DFT results

Task: estimate the DFT (PBEsol) result for SrCa$_5$Zn$_6$ in No. 65 (remark: without LO-TO splitting).
Answer: highest phonon wavenumber at q = 0 (without LO–TO splitting) 197 cm^-1

Q: What does rVV10 give for the In$_{\mathrm{Sn}}$ defect (next to 6 S) in Sn$_5$S$_6$Se$_4$ in No. 8 (1 in every 10 substituted) (remark: doubtful: it relaxed to a cell whose proportions differ from the given one's by over 8%)?
A: The ΔE$_{sub}$ is 0.34 eV.